With PBEsol, we obtain for Ta3W2Fe (P4/mmm) a near-Fermi-level density of states (DOS, window half-width ≈ 0.4 eV) of 0.667 states/eV per atom, a spin polarisation near the Fermi level of 16.43 % and a largest local spin magnetic moment μ_spin of 0.904 Bohr magnetons.